HSEsol predicts that the (112̄0) Zn₂SSe surface (#160) (7.8 Å thick) has an E_vac − E_VBM of 6.58 eV.
rev-vdW-DF2 gives an ultrathin sheet of Ge₂SSe (#11) (N = 2 layers) (remark: doubtful) an energy of cleavage of 0.46 J/m^2.